PET-OMat-S (machine-learned potential) run on NiSeS (space group P2_1/c) finished: shear modulus (Hill average) = 37.11 GPa, Young's modulus (Hill average) = 97.53 GPa